Calculated properties

When the reaction PH3 → PH2* + H* (opening one of the surface's Si-O bonds) on dried a-SiO2 with strained, exposed Si sites and 1.4 free OH/nm² (surface cell area 1.45 nm², p = 10 Pa) is calculated with transition-state theory on r2SCAN+rVV10 (remark: this method missed its lab check on sticking probabilities; one patch of a glass that a learned potential made; the product can fall back, so it assumes a further step that takes 1 s; the slab has a lower form; with estimated vibrations), the log10 of the site-normalised net rate (s⁻¹) at 150 °C, parallel reactions not considered is -4.9, the log10 of the site-normalised net rate (s⁻¹) at 250 °C, parallel reactions not considered is -6.0, the log10 of the site-normalised net rate (s⁻¹) at 350 °C, parallel reactions not considered is -6.8 and the log10 of the site-normalised net rate (s⁻¹) at 450 °C, parallel reactions not considered is -7.4.